DFT results

## SrMgPt4Sn2 [R-3m]
WC results
density of states within about 0.2 eV of the Fermi level: 0.355 states/eV per atom

## Ti3Co4Ag [P3m1]
DFT-PBEsol results
density of states within about 0.2 eV of the Fermi level: 1.228 states/eV per atom
spin polarisation near the Fermi level: -42.50 %
largest spin moment on one atom: 1.728 μB

## Sc4Sb3Se [Cmmm]
DFT-PBEsol results
density of states within about 0.2 eV of the Fermi level: 0.320 states/eV per atom

## In2ZnN [Cmcm], +3% uniaxial strain along [100], other dimensions held
N12 results
density of states within about 0.2 eV of the Fermi level: 0.232 states/eV per atom

## Ti2WSn [Cmcm]
BLYP results
density of states within about 0.2 eV of the Fermi level: 0.423 states/eV per atom

## Cr5Te4 [I4/m], cell parameters taken from Ti5Te4
DFT-r2SCAN results
remark: doubtful
density of states within about 0.2 eV of the Fermi level: 0.509 states/eV per atom
spin polarisation near the Fermi level: 5.83 %
largest spin moment on one atom: 3.471 μB

## Cu3AsS4 [P-43m], +1% uniaxial deformation along [001]
AM05 results
density of states within about 0.2 eV of the Fermi level: 0.294 states/eV per atom

## Au4Si [I-42m]
r2SCAN+rVV10 results
density of states within about 0.2 eV of the Fermi level: 0.102 states/eV per atom

## U3RuRh2Sn3 [P-6]
optB88-vdW results
density of states within about 0.2 eV of the Fermi level: 1.596 states/eV per atom
spin polarisation near the Fermi level: 82.99 %
largest spin moment on one atom: 1.874 μB

## LaP2 [Fm-3m]
rSCAN results
density of states within about 0.2 eV of the Fermi level: 1.035 states/eV per atom
mean Fermi velocity: 5.361 10⁵ m/s

## Ti3S3Se2Te [P3m1]
rev-vdW-DF2 results
density of states within about 0.2 eV of the Fermi level: 0.355 states/eV per atom

## WMoIr2Co4 [Amm2], +1% biaxial strain in the (001) plane, other dimensions held
DFT-r2SCAN results
density of states within about 0.2 eV of the Fermi level: 0.506 states/eV per atom
spin polarisation near the Fermi level: 12.24 %
largest spin moment on one atom: 1.226 μB